## SbB3O6 (space group C2)
DFT (PBEsol) results
static k value: 8.9

## TiPdTe<sub>4</sub> (space group P-3m1), cell parameters taken from PtPdTe<sub>4</sub>
r2SCAN meta-GGA results
remark: doubtful
direction-averaged Drude plasma frequency: 2.526 eV
ω<sub>p</sub> (basal plane): 2.785 eV
intraband plasma energy for polarisation parallel to the c axis: 1.905 eV